DFT results

According to r2SCAN meta-GGA, FrKF2 [R-3m] has a calculated lowest direct bandgap of 5.919 eV.

At the GGA-PBEsol level, monoclinic MgIn2Se2Te2 [C2, #5] shows a volume per atom of 31.3 Å³ per atom.

At the RS-DDH+SOC level, MgCN2 [R-3m] shows a calculated lowest direct bandgap of 7.051 eV.

According to HSE06+BSE, alpha-cristobalite silicon(IV) oxide [P41212, #92] (biaxially strained by +1% in the (110) plane) has a binding energy of the first direct exciton of 1.342 eV and an index of refraction n at a wavelength of 589 nm accounting for electron-hole attraction of 1.540. In experiments on unstrained SiO2 (α-cristobalite, P41212), the refractive index is 1.484 (at 589.2 nm). In experiments on unstrained SiO2 (α-quartz, P3121), the exciton binding energy is 0.6 eV (single crystal, approximate, absorption edge minus first exciton peak).